r²SCAN predicts that rhombohedral ZnCa4Se5 [R-3m, no. 166] has an orientationally averaged effective hole mass (harmonic average) of 0.474 m_0. r²SCAN predicts that monoclinic SnHgTl2S4 [C2, no. 5] (in the unit cell of Cs2HgSnS4) (remark: doubtful) has an orientationally averaged effective hole mass (harmonic average) of 1.039 m_0. HLE17 gives MgCdZnSe3 [Imm2] an orientationally averaged effective hole mass (harmonic average) of 0.516 m_0. rVV10 predicts that fcc argon (remark: doubtful) has an orientationally averaged effective hole mass (harmonic average) of 2.240 m_0.